Calculated properties

Compound  Symmetry  experiment  Method  Remark  Result
MnSe2  P-3m1  MnSe2 (pyrite, Pa-3): ordered moment = 5 μB (for Mn)  HSE06  -  density of states within about 0.2 eV of the Fermi level 0.227 states/eV per atom; spin polarisation near the Fermi level 94.82 %; largest spin moment on one atom 3.702 μB
C14H4Te12  P21, No. 4  -  LDA  doubtful: it includes the strain energy of another functional's geometry  energy of formation 0.86 eV/atom